First-principles data

r2SCAN run on La₈Ge₅S (space group I4̄, tetragonal) finished: mass per unit volume = 6.21 g/cm3, E_hull (compound itself excluded from the hull) = 39 meV atom⁻¹, cohesive energy (E_coh) = 4.97 eV per atom, DOS at E_F = 0.70 per eV per atom
r2SCAN run on B2 LuAu finished: mass per unit volume = 14.31 g/cm3, cohesive energy (E_coh) = 4.76 eV per atom, DOS at E_F = 0.45 per eV per atom
r2SCAN+U run on Cu₂₀O₈(AsO₄)₇(SO₄) (space group P1, triclinic) finished: mass per unit volume = 5.21 g/cm3, E_hull (compound itself excluded from the hull) = 21 meV atom⁻¹, DOS at E_F = 0.17 per eV per atom
r2SCAN+rVV10 run on Sc₃Ni₆Ge₂ (space group Im3̄m, cubic) finished: mass per unit volume = 6.89 g/cm3, E_hull (compound itself excluded from the hull) = 20 meV atom⁻¹, cohesive energy (E_coh) = 5.17 eV per atom, DOS at E_F = 0.54 per eV per atom
optB86b-vdW run on tetradymite-type Bi₂Te₂Se (space group R3̄m, rhombohedral) finished: mass per unit volume = 7.62 g/cm3, E_hull (compound itself excluded from the hull) = -11 meV atom⁻¹ [lab value: density = 8.08 g/cm³ (kawazulite, calculated from X-ray cell)]
r2SCAN+U run on LiNbO3-type manganese(II) titanate finished: mass per unit volume = 4.65 g/cm3, E_hull (compound itself excluded from the hull) = 37 meV atom⁻¹ [lab value: density = 4.68 g/cm³ (LiNbO3 structure (MnTiO3-II))]
r2SCAN run on YNi₄In₆ (space group P6̄m2, hexagonal) finished: mass per unit volume = 8.33 g/cm3, E_hull (compound itself excluded from the hull) = 102 meV atom⁻¹, cohesive energy (E_coh) = 3.60 eV per atom, DOS at E_F = 0.53 per eV per atom
r2SCAN run on Ca₂Zn₂P₃ (space group C2/m, monoclinic) finished: mass per unit volume = 3.64 g/cm3, E_hull (compound itself excluded from the hull) = 14 meV atom⁻¹, cohesive energy (E_coh) = 3.43 eV per atom
r2SCAN run on Ce2Ni3Ru3B4 (space group P6/mmm) finished: mass per unit volume = 9.01 g/cm3, E_hull (compound itself excluded from the hull) = 98 meV atom⁻¹, cohesive energy (E_coh) = 5.92 eV per atom, DOS at E_F = 0.65 per eV per atom
r2SCAN+rVV10 run on thallium antimonide (space group P6₃mc, hexagonal) finished: mass per unit volume = 7.37 g/cm3, E_hull (compound itself excluded from the hull) = 171 meV atom⁻¹, cohesive energy (E_coh) = 2.43 eV per atom, DOS at E_F = 0.04 per eV per atom
r2SCAN+U run on ZnNi₄O₅ (space group C2/m, monoclinic) finished: mass per unit volume = 6.81 g/cm3, E_hull (compound itself excluded from the hull) = 25 meV atom⁻¹
r2SCAN+rVV10 run on tin sesquioxide (space group R3̄, rhombohedral) finished: mass per unit volume = 5.63 g/cm3, E_hull (compound itself excluded from the hull) = 81 meV atom⁻¹, cohesive energy (E_coh) = 4.73 eV per atom
r2SCAN run on PbS3 (space group P21/m) finished: mass per unit volume = 4.61 g/cm3, E_hull (compound itself excluded from the hull) = 84 meV atom⁻¹, cohesive energy (E_coh) = 3.17 eV per atom
r2SCAN+rVV10 run on ZrGeTe₄ (space group Cmc2₁, orthorhombic) finished: mass per unit volume = 6.23 g/cm3, E_hull (compound itself excluded from the hull) = -25 meV atom⁻¹, cohesive energy (E_coh) = 3.94 eV per atom
r2SCAN run on Ti₂CdC (space group P6₃/mmc, hexagonal) finished: mass per unit volume = 6.13 g/cm3, E_hull (compound itself excluded from the hull) = 14 meV atom⁻¹, cohesive energy (E_coh) = 5.14 eV per atom, DOS at E_F = 0.46 per eV per atom
r2SCAN run on witherite (barium carbonate) (space group Pnma, orthorhombic) finished: mass per unit volume = 4.30 g/cm3, E_hull (compound itself excluded from the hull) = -391 meV atom⁻¹, cohesive energy (E_coh) = 6.09 eV per atom [lab value: density = 4.3 g/cm³ (288 K)]
PBEsol run on L12 FePt₃ (space group Pm3̄m, cubic) finished: mass per unit volume = 18.62 g/cm3, E_hull (compound itself excluded from the hull) = -26 meV atom⁻¹, DOS at E_F = 0.85 per eV per atom [lab value: density = 18.42 g/cm³ (isoferroplatinum, calculated from X-ray cell)]
optB86b-vdW run on Bi₂TeSe₂ (space group R3m, rhombohedral) finished: mass per unit volume = 7.59 g/cm3, E_hull (compound itself excluded from the hull) = -1 meV atom⁻¹ [lab value: Bi2TeSe2 (skippenite, R-3m): density = 7.94 g/cm³ (calculated from X-ray cell)]
r2SCAN run on Tb2NiGa (space group Amm2) finished: mass per unit volume = 8.44 g/cm3, E_hull (compound itself excluded from the hull) = 57 meV atom⁻¹, DOS at E_F = 0.70 per eV per atom
r2SCAN+rVV10 run on GeNb₃Te₆ (space group Pnma, orthorhombic) finished: mass per unit volume = 6.96 g/cm3, E_hull (compound itself excluded from the hull) = -1 meV atom⁻¹, cohesive energy (E_coh) = 4.49 eV per atom, DOS at E_F = 0.32 per eV per atom
r2SCAN+rVV10 run on NaCaBi (space group P4/nmm, tetragonal) finished: mass per unit volume = 4.21 g/cm3, E_hull (compound itself excluded from the hull) = 124 meV atom⁻¹, cohesive energy (E_coh) = 2.68 eV per atom
r2SCAN+rVV10 run on Mg₄Ta₆O₁₉ (space group I23, cubic) finished: mass per unit volume = 7.22 g/cm3, E_hull (compound itself excluded from the hull) = 213 meV atom⁻¹, cohesive energy (E_coh) = 6.77 eV per atom
r2SCAN run on Lu₅Si₃ (space group P6₃/mcm, hexagonal) finished: mass per unit volume = 8.95 g/cm3, E_hull (compound itself excluded from the hull) = -70 meV atom⁻¹, cohesive energy (E_coh) = 5.22 eV per atom, DOS at E_F = 0.46 per eV per atom [lab value: density = 8.884 g/cm³ (X-ray)]
r2SCAN+U run on lithium zinc vanadate (space group R3, rhombohedral) finished: mass per unit volume = 3.43 g/cm3, E_hull (compound itself excluded from the hull) = -20 meV atom⁻¹ [lab value: LiZnVO4 (spinel, Fd-3m): density = 4.34 g/cm³ (high-pressure spinel form, X-ray density)]
r2SCAN run on BaPdO₂ (space group Cmcm, orthorhombic) finished: mass per unit volume = 6.02 g/cm3, E_hull (compound itself excluded from the hull) = 21 meV atom⁻¹, cohesive energy (E_coh) = 4.76 eV per atom
r2SCAN run on SrCoRuO₅ (space group P2₁/c, monoclinic) finished: mass per unit volume = 5.58 g/cm3, E_hull (compound itself excluded from the hull) = 60 meV atom⁻¹, cohesive energy (E_coh) = 5.10 eV per atom
r2SCAN run on Ir₄Al (space group I4/m, tetragonal) finished: mass per unit volume = 18.75 g/cm3, E_hull (compound itself excluded from the hull) = 87 meV atom⁻¹, cohesive energy (E_coh) = 6.75 eV per atom, DOS at E_F = 0.83 per eV per atom
r2SCAN+rVV10 run on MgCd₂TeSe₂ (space group Cmc2₁, orthorhombic) finished: mass per unit volume = 4.98 g/cm3, cohesive energy (E_coh) = 2.92 eV per atom
r2SCAN+rVV10 run on CaRu₁₅C₆₄O₆₄ (space group C2/m, monoclinic) finished: mass per unit volume = 2.51 g/cm3, E_hull (compound itself excluded from the hull) = 281 meV atom⁻¹, cohesive energy (E_coh) = 6.09 eV per atom
r2SCAN+rVV10 run on TiSeI (space group P2₁/m, monoclinic) finished: mass per unit volume = 5.19 g/cm3, E_hull (compound itself excluded from the hull) = 20 meV atom⁻¹, cohesive energy (E_coh) = 4.19 eV per atom
r2SCAN run on Hf₂AgN (space group Cmcm, orthorhombic) finished: mass per unit volume = 12.74 g/cm3, E_hull (compound itself excluded from the hull) = 24 meV atom⁻¹, cohesive energy (E_coh) = 6.15 eV per atom, DOS at E_F = 0.30 per eV per atom
r2SCAN run on AgPSe (space group Pnma, orthorhombic) finished: mass per unit volume = 5.29 g/cm3, E_hull (compound itself excluded from the hull) = 62 meV atom⁻¹, cohesive energy (E_coh) = 3.01 eV per atom, DOS at E_F = 0.13 per eV per atom